First-principles data

r2SCAN+rVV10 run on monoclinic LuMgRbTe3 in P2_1/m finished: number of electrons in occupied 4p states per Rb atom = 6.0, Rb 4p-band center vs. VBM (occupied states) = -11.12 eV, number of electrons in occupied 5d states per Lu atom = 1.9, number of electrons in occupied 4f states per Lu atom = 14, Lu 4f-band center vs. VBM (occupied states) = -4.82 eV, number of electrons in occupied 5s states per Te atom = 1.8
r²SCAN run on monoclinic C3Mo2ScZr in Cm finished: number of electrons in occupied 3d states per Sc atom = 1.8, mean energy of the filled scandium 3d states measured from the Fermi level = -2.90 eV, number of electrons in occupied 4d states per Zr atom = 2.9, number of electrons in occupied 4d states per Mo atom = 5.0, mean energy of the filled molybdenum 4d states measured from the Fermi level = -3.54 eV, number of electrons in occupied 2p states per C atom = 3.2
r2SCAN+rVV10 run on Rb3H2I3 in P-1 finished: number of electrons in occupied 4p states per Rb atom = 6.0, Rb 4p-band center vs. VBM (occupied states) = -10.00 eV, number of electrons in occupied 1s states per H atom = 1.0, H 1s-band center vs. VBM (occupied states) = -5.72 eV, number of electrons in occupied 5p states per I atom = 5.7, I 5p-band center vs. VBM (occupied states) = -0.74 eV
r²SCAN run on monoclinic Ga2GeSr8 in C2/m finished: number of electrons in occupied 4s states per Ga atom = 1.7, mean energy of the filled gallium 4s states measured from the Fermi level = -5.63 eV, number of electrons in occupied 4p states per Ga atom = 3.7, mean energy of the filled gallium 4p states measured from the Fermi level = -0.95 eV, number of electrons in occupied 4s states per Ge atom = 1.8, mean energy of the filled germanium 4s states measured from the Fermi level = -7.80 eV